Computed values

Compound, Space group, System, Functional, Remark, Defect formation energy [eV]
Ca3Mg4La, P4/mmm, "neutral Ca vacancy (site 1 of 2), 32-atom cell, from the pure elements", r2SCAN, -, 1.48
Pd5CuSe8, "I-4m2, tetragonal", "neutral Cu on the Pd site (6-fold site), 28-atom cell, from the pure elements", PBEsol, -, 0.70
Ga2Al2N3P, R3m, "neutral N vacancy (site 3 of 3), 32-atom cell, from the pure elements", HSE06, doubtful: it includes the strain energy of another functional's geometry, 4.21
In2Ga6P3As5, "P1, triclinic", "neutral As on the Ga site (site 4 of 6), 32-atom cell, from the pure elements", PBEsol, -, 2.05
Ca3Ag2Al7, R-3m, "neutral C interstitial, 48-atom cell, from the pure elements", MS-PBEl, doubtful: it includes the strain energy of another functional's geometry, 1.86
YCo4Ni8, "C2/m, monoclinic", "neutral Co-site vacancy, 26-atom cell, from the pure elements", PBEsol, -, 1.25
MgHg2Zn3Te6, "P3m1, trigonal", "neutral Te-site vacancy (site 5 of 6), 48-atom cell, from the pure elements", r2SCAN+SOC, doubtful: it includes the strain energy of another functional's geometry, 2.06
Ba2SrIn, "P4mm, tetragonal", "neutral C interstitial defect, 32-atom cell, from the pure elements", PBEsol, -, 1.18
CoAgCu5, "I4mm, tetragonal", "neutral Cu-site vacancy (site 5 of 5), 35-atom cell, from the pure elements", PBEsol, -, 1.29
Lu5Si3O, "Fmmm, orthorhombic", "neutral O-site vacancy, 36-atom cell, from the pure elements", MACE-MPA-0 (machine-learned potential), -, 6.48
ordered In0.25Al0.75P, "R3m, rhombohedral", "neutral In on the P site (site 1 of 4), 32-atom cell, from the pure elements", r2SCAN, doubtful, 3.06
Mg3VO4, "Pm-3m, cubic", "neutral vanadium-site vacancy, 32-atom cell, from the pure elements", r2SCAN, -, 0.34